First-principles data

Compound & Space group & Functional & Result \\
\hline
As$_{2}$HgK$_{4}$ & R$\bar{3}$m & G₀W₀@r²SCAN (with r²SCAN's spin-orbit coupling added) & calculated least direct gap by G0W0 with spin-orbit coupling 1.87 eV; calculated excess of the least direct gap over the band gap by G0W0 with spin-orbit coupling 0.00 eV \\
TlSbS$_{2}$ (thallium antimony sulfide) & C2/c & r²SCAN & magnetic moment 0.0 μB/atom \\